Q: What does r2SCAN ΔSCF on r2SCAN+rVV10 geometries give for a surface Mg atom (bonded to 5 O, and to Cl of the adsorbate; 0.1 Å above the adsorbate-free surface's top heavy atom; one of 4 alike) beside intact adsorbed TaCl5 on clean (100) surface of MgO (coverage 0.71 per nm²) (remark: its lab check passed, but had no case like this; its calibration, in a metal, may not carry over; a bond of the surface opens)?
A: The Mg 2p3/2 binding energy (referenced to the vacuum level of the adsorbate-free surface, calibrated to one measured line) is 53.98 eV.